Calculated properties

| compound | symmetry | system | method | highest power factor over relaxation time (300 K) [×10¹⁰ W/(m K² s)] | highest power factor over relaxation time (600 K) [×10¹⁰ W/(m K² s)] | highest power factor over relaxation time (900 K) [×10¹⁰ W/(m K² s)] |
|---|---|---|---|---|---|---|
| BiCuOTe | P4/nmm | electrons | HSE06+SOC | 13 | 39 | 66 |